r2SCAN gives Zr2NiRh (No. 11) a colour CIELAB (L*) of 79, a colour CIELAB (a*) of 0.00, a colour CIELAB (b*) of 6 and a colour CIELAB (C*) of 6.

r2SCAN predicts that Nb3W5 (Im-3m) has a bulk modulus of 266 GPa.